DFT results

compound & space group & system & method & remark & result \\
\hline
Mg2Pt3O8 & #12 & Al_Mg center & r²SCAN with HSE06 band edges & - & no. of unpaired e⁻ (charge +1) 0.00; no. of unpaired e⁻ (charge 0) 1; no. of unpaired e⁻ (charge -1) 0.00 \\
NdMoO4Br & P-1 & O vacancy, site 2i at 0.18 0.51 0.46 & r²SCAN with HSE06 band edges & - & no. of unpaired e⁻ (charge +2) 0.00; no. of unpaired e⁻ (charge +1) 1; no. of unpaired e⁻ (charge 0) 0.00 \\
tricalcium tungstate & #148 & O_i center & r²SCAN with HSE06 band edges & further charges may be stable & no. of unpaired e⁻ (charge +1) 1; no. of unpaired e⁻ (charge 0) 0.00; no. of unpaired e⁻ (charge -2) 0.00 \\
SrLaAsSe & #160 & Va_Se center & r²SCAN+rVV10 with HSE06 band edges & further charges may be stable & no. of unpaired e⁻ (charge +2) 0.00; no. of unpaired e⁻ (charge +1) 1 \\
OsSbSe & #14 & I_Se center & r²SCAN with HSE06 band edges & - & no. of unpaired e⁻ (charge +1) 0.00; no. of unpaired e⁻ (charge 0) 1; no. of unpaired e⁻ (charge -1) 0.00 \\
15R-silicon carbide & - & B_C center, Wyckoff position 3a (0, 0, 0.05) & r²SCAN with HSE06 band edges & further charges may be stable & no. of unpaired e⁻ (charge 0) 1; no. of unpaired e⁻ (charge -1) 0.00 \\
potassium hexahydroxoplumbate(IV) & #148 & F_O center & r²SCAN with HSE06 band edges & - & no. of unpaired e⁻ (charge +1) 0.00; no. of unpaired e⁻ (charge 0) 1; no. of unpaired e⁻ (charge -1) 0.00 \\
BaZn2(PO4)2 & #14 & Mn_Zn center, 4e (0.43, 0.07, 0.71) & r²SCAN with HSE06 band edges & - & no. of unpaired e⁻ (charge +2) 3; no. of unpaired e⁻ (charge +1) 4; no. of unpaired e⁻ (charge 0) 5 \\
Zn3Mo2O9 & #11 & Va_Zn center, 2e (0.1, 0.25, 0.76) & r²SCAN with HSE06 band edges & - & no. of unpaired e⁻ (charge +2) 0.00; no. of unpaired e⁻ (charge +1) 1; no. of unpaired e⁻ (charge 0) 0.00; no. of unpaired e⁻ (charge -1) 1; no. of unpaired e⁻ (charge -2) 0.00 \\
molybdenum trioxide-II & #11 & Va_O center, 2e (0.6, 0.25, 0.18) & r²SCAN+rVV10 with HSE06 band edges & further charges may be stable & no. of unpaired e⁻ (charge +2) 0.00; no. of unpaired e⁻ (charge +1) 1; no. of unpaired e⁻ (charge 0) 0.00 \\
Ba3MgSb2O9 & P63/mmc & Ba vacancy, site 4f at 1/3 2/3 0.09 & r²SCAN with HSE06 band edges & - & no. of unpaired e⁻ (charge -1) 1; no. of unpaired e⁻ (charge -2) 0.00 \\
yttrium(III) selenide & #70 & Va_Y center, at (x, y, z) = (0.12, 0.12, 0.38), Wyckoff 16g & r²SCAN+rVV10 with HSE06 band edges & further charges may be stable & no. of unpaired e⁻ (charge +1) 0.00; no. of unpaired e⁻ (charge -1) 0.00; no. of unpaired e⁻ (charge -2) 1; no. of unpaired e⁻ (charge -3) 0.00 \\